Calculated properties

When the reaction Ir(EtCp)(cod)(g) + 15 NH3(g) → Ir(s) + 15 HCN(g) + 51/2 H2(g) (cod: 1,5-cyclooctadiene) is calculated with RPBE//rev-vdW-DF2 (remark: this method missed its lab check, putting depositions too far uphill), the electronic reaction energy is 30.33 eV, the reaction free energy with each gas at 1 bar (200 °C) is 8.46 eV, the reaction free energy with each gas at 1 bar (300 °C) is 5.14 eV and the reaction free energy with each gas at 1 bar (400 °C) is 1.74 eV.
We ran optB88-vdW//rev-vdW-DF2 on the reaction Mo(PhMe)2(g) + 14 H2O2(g) → Mo(s) + 14 CO2(g) + 22 H2(g) (remark: this method missed its lab check, putting depositions too far uphill) and found that its electronic reaction energy is -36.38 eV, its reaction free energy with each gas at 1 bar (200 °C) is -52.33 eV, its reaction free energy with each gas at 1 bar (300 °C) is -54.80 eV and its reaction free energy with each gas at 1 bar (400 °C) is -57.29 eV.
When the reaction Ru(Me-amd)2(CO)2(g) + 4 (CH3)2NNH2(g) → Ru(s) + 4 CH3NCH2(g) + 8 HCN(g) + 2 CO(g) + 11 H2(g) (Me-amd: N,N'-dimethylacetamidinate) is calculated with rev-vdW-DF2 (remark: this method missed its lab check, putting depositions too far uphill), the electronic reaction energy is 16.90 eV, the reaction free energy with each gas at 1 bar (200 °C) is 0.06 eV, the reaction free energy with each gas at 1 bar (300 °C) is -2.75 eV and the reaction free energy with each gas at 1 bar (400 °C) is -5.60 eV.
We ran RPBE//rev-vdW-DF2 on the reaction Rh(C2H4)2(acac)(g) + 3 NH3(g) → Rh(s) + 2 C2H4(g) + 3 HCN(g) + 2 CO(g) + 13/2 H2(g) (acac: acetylacetonate) (remark: this method missed its lab check, putting depositions too far uphill) and found that its electronic reaction energy is 8.62 eV, its reaction free energy with each gas at 1 bar (200 °C) is 0.56 eV, its reaction free energy with each gas at 1 bar (300 °C) is -0.76 eV and its reaction free energy with each gas at 1 bar (400 °C) is -2.09 eV.
When the reaction Ni(acac)2(g) + 2/3 Si3H8(g) → NiSi2(s) + 2 CH3C(O)CHCCH2(g) + 5/3 H2(g) + 2 H2O(g) (acac: acetylacetonate) is calculated with rev-vdW-DF2 (remark: this method missed its lab check, putting depositions too far uphill), the electronic reaction energy is 1.86 eV, the reaction free energy with each gas at 1 bar (200 °C) is -1.20 eV, the reaction free energy with each gas at 1 bar (300 °C) is -1.80 eV and the reaction free energy with each gas at 1 bar (400 °C) is -2.39 eV.
When the net ALD reaction MoBr4(g) + 4/3 Si3H8(g) → MoSi2(s) + 16/3 H2(g) + 2 SiBr2(g) is calculated with rev-vdW-DF2 (remark: this method missed its lab check, putting depositions too far uphill), the electronic reaction energy is -1.64 eV, the reaction free energy with each gas at 1 bar (200 °C) is -4.44 eV, the reaction free energy with each gas at 1 bar (300 °C) is -4.96 eV and the reaction free energy with each gas at 1 bar (400 °C) is -5.48 eV.
When the reaction Sc(acac)3(g) + 6 Al(CH3CH(CH2)CH3)3(g) → Al3Sc(s) + 3 Al(CH3CH(CH2)CH3)2(acac)(g) + 6 CH3CH(CH3)CH3(g) + 6 CH3C(CH2)CH3(g) (acac: acetylacetonate) is calculated with rev-vdW-DF2 (remark: this method missed its lab check, putting depositions too far uphill), the electronic reaction energy is -2.06 eV, the reaction free energy with each gas at 1 bar (200 °C) is -7.81 eV, the reaction free energy with each gas at 1 bar (300 °C) is -8.95 eV and the reaction free energy with each gas at 1 bar (400 °C) is -10.06 eV.